Computed values

Calculations on Sn<sub>3</sub>SiO<sub>8</sub> in C222, #21 with DFT (PBEsol) yield a calculated electronic band gap of 1.63 eV.

With HSE06 hybrid DFT, we obtain for Sr<sub>2</sub>Pd<sub>3</sub>Sb<sub>4</sub> in P-4m2, #115 (on the lattice of Sr2Ni3Sb4) a calculated electronic band gap of 0.00 eV.

Calculations on SrAgSn in P-6m2 with HSE03 yield a calculated electronic band gap of 0.00 eV.

With r2SCAN meta-GGA, we obtain for SrCoSb in P63/mmc (on the lattice of SrPdSb) a calculated electronic band gap of 0.00 eV.

Calculations on AgCuHgGeSe4 in Ama2 with HSE06 hybrid DFT yield a calculated electronic band gap of 0.00 eV.

With DFT (PBEsol), we obtain for Ta<sub>2</sub>HfSiC<sub>4</sub> in P3m1, #156 a calculated electronic band gap of 0.00 eV.

With rev-vdW-DF2, we obtain for C<sub>6</sub>H<sub>8</sub>P<sub>2</sub>O<sub>4</sub>S in P2<sub>1</sub>/m, #11 a calculated electronic band gap of 1.34 eV.

With TPSSh, we obtain for CdGaAlSe<sub>2</sub>TeS in P1, #1 a calculated electronic band gap of 2.26 eV.